Simulation summary

crystal & symmetry & system & theory & remark & substitutional energy [eV] \\
\hline
rock-salt MgSe & Fm-3m & Hf substituting for Mg, 1 in 16 & PET-OMat-S (machine-learned potential) & - & 1.8 \\
Ca$_2$RaSb$_2$ & P$\bar{3}$m1 & tellurium incorporated on the antimony sublattice, substitution level 1/12 & AM05 & doubtful: it includes the strain energy of another functional's geometry & -0.5 \\
Sn$_2$Pt$_3$ & Cmcm & indium incorporated on the tin sublattice (7-fold site), substitution level 1/12 & HSE06 & - & 0.3 \\
Ni$_2$Ir$_8$V & P$\bar{1}$ & palladium incorporated on the iridium sublattice (site 4 of 4), substitution level 1/24 & PET-MAD-S 1.6 (machine-learned potential) & - & 0.5 \\
fcc Fe & Fm-3m & Au substituting for Fe, 1 in 27 & LDA & doubtful: it includes the strain energy of another functional's geometry & 0.3 \\
trigonal barium disilicide & - & tungsten incorporated on the barium sublattice, substitution level 1/9 & r²SCAN & - & 4.5 \\
ordered Ta$_{0.5}$Nb$_{0.5}$Al & P4/mmm & molybdenum incorporated on the tantalum sublattice, substitution level 1/8 & MS1 & doubtful: it includes the strain energy of another functional's geometry & 0.3 \\
1T-TaS2 & P-3m1 & Ru substituting for Ta, 1 in 9 & HSE06 & doubtful: it includes the strain energy of another functional's geometry & 1.0 \\
LiNbO3-type zinc metastannate & R3c & bismuth incorporated on the zinc sublattice, substitution level 1/8 & r²SCAN & - & 3.3 \\
GaNi$_2$O$_4$ & I4$_1$/amd & platinum incorporated on the nickel sublattice, substitution level 1/8 & r²SCAN+rVV10 & doubtful: it includes the strain energy of another functional's geometry & 1.2 \\
ordered MgSiP$_{1.5}$As$_{0.5}$ & C2 & antimony incorporated on the phosphorus sublattice (site 2 of 2), substitution level 1/12 & AM05 & doubtful: it includes the strain energy of another functional's geometry & 1.0 \\
In3B3P5As & P3m1 & Al substituting for In (site 2 of 3), 1 in 9 & PET-OMat-S (machine-learned potential) & - & -1.5 \\
ScVO4 & Cmcm & Nb substituting for V, 1 in 6 & AM05 & doubtful: it includes the strain energy of another functional's geometry & -0.6 \\
In$_4$PdLa & P2$_1$/m & cadmium incorporated on the indium sublattice (6-fold site), substitution level 1/16 & PBEsol & - & 0.1 \\
Nb2Ru6B & Fm-3m & Ta substituting for Nb, 1 in 8 & HSE06 & - & -0.3 \\
AlLiSi & F$\bar{4}$3m & antimony incorporated on the silicon sublattice, substitution level 1/16 & PBEsol & - & 0.3 \\
In$_3$Zn$_4$Sr$_2$Ge & C222 & gold incorporated on the zinc sublattice (site 2 of 3), substitution level 1/12 & PBEsol & - & -0.5 \\
TaTiMg & P4/nmm & scandium incorporated on the tantalum sublattice, substitution level 1/8 & r²SCAN+SOC & doubtful: it includes the strain energy of another functional's geometry & 0.6 \\
MnCsAs & P4/nmm & antimony incorporated on the manganese sublattice, substitution level 1/8 & PET-OMat-S (machine-learned potential) & doubtful: the cell's symmetry or starting geometry may have kept it from a lower structure & 1.0 \\
triclinic iridium ditelluride & P$\bar{1}$ & antimony incorporated on the tellurium sublattice (site 3 of 5), substitution level 1/30 & r²SCAN & - & 0.3 \\
palmierite-type strontium orthovanadate & - & lead incorporated on the strontium sublattice (10-fold site), substitution level 1/6 & r²SCAN & - & 4.6 \\
SrP$_4$ & P$\bar{1}$ & calcium incorporated on the strontium sublattice, substitution level 1/6 & HSE06 & - & 0.0 \\
Rh$_2$Sc$_3$Mg$_3$ & P$\bar{6}$2m & lutetium incorporated on the scandium sublattice, substitution level 1/9 & HSE06 & - & 0.2 \\
ordered Hf$_{0.5}$Zr$_{0.5}$TaTe$_4$ & P$\bar{3}$m1 & sulfur incorporated on the tellurium sublattice (site 1 of 4), substitution level 1/24 & optB88-vdW & doubtful: it includes the strain energy of another functional's geometry & -1.1 \\
CuInTe$_2$ (copper indium telluride) & I$\bar{4}$2d & hafnium incorporated on the indium sublattice, substitution level 1/8 & HSE06 & - & 0.5 \\
Sn$_3$Pt$_2$ & R$\bar{3}$c & bismuth incorporated on the tin sublattice, substitution level 1/18 & OFR2 & doubtful: it includes the strain energy of another functional's geometry & 0.4 \\
LaSe$_2$ (lanthanum diselenide) & P2$_1$/c & bismuth incorporated on the selenium sublattice (next to 1 Se), substitution level 1/16 & PBEsol & doubtful & 1.0 \\
LaYO$_3$ (lanthanum yttrium oxide) & P$\bar{6}$m2 & nitrogen incorporated on the oxygen sublattice, substitution level 1/18 & r²SCAN+D3(BJ) & - & 5.4 \\
InNi$_8$Sc$_3$ & R3m & magnesium incorporated on the indium sublattice, substitution level 1/4 & PBEsol & - & 0.1 \\
half-Heusler TiPtGe & F-43m & Ru substituting for Ge, 1 in 8 & r²SCAN & - & 3.9 \\
AuBa$_2$ & P$\bar{3}$m1 & cadmium incorporated on the gold sublattice, substitution level 1/9 & MACE-MPA-0 (machine-learned potential) & - & 1.4 \\
Zn$_2$Pd$_8$P & P4/mmm & mercury incorporated on the zinc sublattice, substitution level 1/8 & r²SCAN & - & 0.7 \\